monoclinic CaLu₂HfO₆ (space group Pc) by a calculation of Eu²⁺'s light (r2SCAN+U ΔSCF and a learned potential's force constants) → Eu²⁺ emission bandwidth at 300 K 573 meV